Computed values

Task: estimate the HSE06 result for V_O near the a-ZrO2/a-Al2O3 interface (0.1 Å into the amorphous Al2O3 from interface 1, at a site bonded to 1 Al + 2 Zr) (remark: one site in one model; the glass itself may hold the carrier; the defect moves or rebonds away from this site; a lower structure may be missing; this method missed its lab check).
Answer: E_t − E_v (+2/+1), a-ZrO2 4.51 eV, trap depth below the conduction band of amorphous ZrO2, +2/+1 transition 0.56 eV, E_t − E_v (+2/+1), a-Al2O3 4.55 eV and trap depth below the conduction band of amorphous Al2O3, +2/+1 transition 0.89 eV

Q: What does TASK give for V_O near the a-ZrO2/a-SiO2 interface (5.6 Å into the amorphous ZrO2 from interface 1, at a site bonded to 3 Zr) (remark: one site in one model; the glass itself may hold the carrier; the same calculation in HSE06 missed its lab check)?
A: The E_t − E_v (+1/0), a-ZrO2 is 4.24 eV.